Computed values

Task: estimate the r2SCAN meta-GGA result for AgSb2S4 (C2/c).
Answer: average volume per atom 24.4 Å³/atom